DFT results

compound  space group  system  functional  result
orthorhombic K2SI3Br3  Fmm2, no. 42  +2.4% (001) biaxial strain  LDA  average volume per atom 31 A^3/atom
orthorhombic PbOsTi  Cmcm, no. 63  -  PBEsol  density of states N(E) averaged over approximately E_F ± 0.4 eV 0.678 states/eV per atom
cubic NiLuLiSi  F-43m, no. 216  in the unit cell of LiScNiSi  SCAN  calculated smallest direct gap 1.311 eV
Nb3W2  I4/mmm  -  PBEsol  density of states N(E) averaged over approximately E_F ± 0.2 eV 0.784 states/eV per atom; VRH shear modulus G 71.13 GPa; VRH Young's modulus 193.7 GPa; C11 376.3 GPa; C12 159.3 GPa; C13 164.9 GPa